DFT results

| compound | space group | system | theory | remark | result | observed |
|---|---|---|---|---|---|---|
| CaF2 | Fm-3m | +3% uniaxial strain along [001], other dimensions held | HSE06@PBE | - | calculated direct gap E<sub>g</sub>,dir 9.519 eV | unstrained CaF2 (fluorite, Fm-3m): smallest direct gap 11.7 eV (single crystal, Γ15-Γ1 interband transition, above exciton peak, reflection spectra) |
| trigonal Bi<sub>2</sub>Na<sub>3</sub>PS<sub>6</sub> | P-3m1 | lattice parameters set to Cu<sub>3</sub>Bi<sub>2</sub>PS<sub>6</sub> values | r2SCAN | - | calculated energy gap 0.00 eV | - |
| tetragonal CCo<sub>2</sub>Ta<sub>2</sub>Ti<sub>2</sub> | I-4m2 | - | PBE | - | cell length a 8.138 angstrom; cell length c 11.44 angstrom | - |
| rock-salt CdS | Fm-3m | - | B3LYP | - | calculated direct gap E<sub>g</sub>,dir 3.149 eV | CdS (hexagonal, P63mc): band gap 2.42 eV |
| orthorhombic Al<sub>2</sub>As<sub>3</sub>Ga | Imm2 | biaxial ε<sub>∥</sub> = +3%, (001) plane | rev-vdW-DF2 | - | harmonic mean of the directional hole effective masses 0.154 mₑ | - |
| hexagonal MoN | P6<sub>3</sub>/mmc | uniaxial [0001] strain of -1.5% | PBE | - | DOS within ~0.2 eV of E<sub>F</sub> 0.399 states/eV per atom; E(ε) − E(0) 4.664 meV per atom; uniaxial tensile stress (negative in compression) -9.741 GPa | - |
| rhombohedral Al<sub>2</sub>InO<sub>6</sub>Sc | R32 | R32-type order, 0% pairs of dissimilar atoms | MACE-MPA-0 (machine-learned potential) | - | total-energy difference E − E(ordered R3) -2.440 meV per atom | - |
| PtPdGeSi | Pmn21 | -1% uniaxial strain along [001] | PBE | - | largest Si–ligand distance in the first coordination shell 2.573 angstrom; average lateral strain 0.360 % | - |
| WMo3Ru4 | P-6m2 | - | WC | - | DOS within ~0.2 eV of E<sub>F</sub> 0.909 states/eV per atom | - |
| trigonal ClSbTa | P3m1 | - | vdW-DF-cx | - | DOS within ~0.2 eV of E<sub>F</sub> 0.427 states/eV per atom; Fermi velocity averaged over the Fermi surface 5.315 10⁵ m/s | - |
| monoclinic PtS<sub>4</sub>Ta | P2/m | under 0.5 GPa pressure | optB88-vdW | - | DOS within ~0.2 eV of E<sub>F</sub> 0.570 states/eV per atom | - |
| NbO<sub>2</sub> | - | 2D form, +1% in-plane biaxial strain | MS2 | - | DOS within ~0.2 eV of E<sub>F</sub> 0.757 states/eV per atom; E(ε) − E(0) 4.167 meV per atom; avg. in-plane σ<sub>2D</sub> (tension > 0) 2.843 N/m | - |
| trigonal As<sub>2</sub>GaIn | P3m1 | - | PET-OMAD-S (machine-learned potential) | without LO-TO splitting | highest-frequency Γ mode without LO–TO splitting 245 cm^-1 | - |
| rhombohedral B<sub>2</sub>PSb | R3m | - | PBEsol | - | calculated energy gap 0.27 eV | - |
| monoclinic CuO<sub>8</sub>SbSe<sub>2</sub> | Pm | - | MACE-MPA-0 (machine-learned potential) | - | heat of formation -0.84 eV atom⁻¹ | - |
| orthorhombic As<sub>3</sub>In<sub>4</sub>P | Pmm2 | biaxial ε<sub>∥</sub> = +3.6%, (001) plane | PBE | - | cell volume per atom 29.7 Å3/atom | - |